First-principles data

According to RPBE, a Si2 Ti1(010) slab [Immm, #71] (5.1 Å film) has a density of states at the Fermi energy of 0.840 states/eV per atom. At the vdW-DF2 level, a Lu1 S1(10-10) slab [P6_3/mmc, #194] (12.5 Å film) shows a density of states at the Fermi energy of 0.773 states/eV per atom. At the DFT (PBEsol) level, a monoclinic Co3Se4(001) slab (10.6 Å film) shows a density of states at the Fermi energy of 0.875 states/eV per atom, a spin polarization around the Fermi energy of 5.78 % and a maximum local spin moment of 0.267 μ_B. According to revPBE, a two-dimensional (2D) nanosheet of C3 Ge1 Si1 Sn3 [P3m1, #156] (2 layers) has a density of states at the Fermi energy of 0.196 states/eV per atom. At the DFT (PBEsol) level, a fcc Fe(001) slab [Fm-3m, #225] (7.0 Å film) (remark: not the ground state) shows a density of states at the Fermi energy of 0.967 states/eV per atom, a spin polarization around the Fermi energy of -30.52 % and a maximum local spin moment of 2.707 μ_B. According to DFT (LDA), a Co2 Ru1(0001) slab [P-3m1, #164] (18.3 Å film) (remark: not the ground state) has a density of states at the Fermi energy of 1.526 states/eV per atom, a spin polarization around the Fermi energy of -20.18 % and a maximum local spin moment of 1.321 μ_B. According to DFT (PBE), the (10-10) surface of LiAg3 [P63/mmc] (9.8 Å film) (remark: doubtful) has a density of states at the Fermi energy of 0.316 states/eV per atom. According to MS2, Co2 Mn1 [P-3m1, #164] has a density of states at the Fermi energy of 1.366 states/eV per atom and a Fermi velocity averaged over the Fermi surface of 3.288 10⁵ m/s. At the DFT (PBEsol) level, a Ca1 Hf1 Si2(010) slab [Amm2, #38] (6.0 Å film) shows a density of states at the Fermi energy of 0.828 states/eV per atom. At the DFT (PBEsol) level, an Ag2 Ru1(111) slab [Fm-3m, #225] (3.6 Å film) shows a density of states at the Fermi energy of 0.863 states/eV per atom, a spin polarization around the Fermi energy of -78.68 % and a maximum local spin moment of 1.812 μ_B. At the DFT (LDA) level, a film, in (111) orientation, of Co (about 10 Å thick, with Fe for the outermost Co) shows a density of states at the Fermi energy of 1.370 states/eV per atom, a spin polarization around the Fermi energy of -38.02 % and a maximum local spin moment of 2.072 μ_B. At the optB88-vdW level, a film, in (11-20) orientation, of C2 Nb1 Si1 (about 8 Å thick, with W for the outermost Nb) shows a density of states at the Fermi energy of 0.364 states/eV per atom.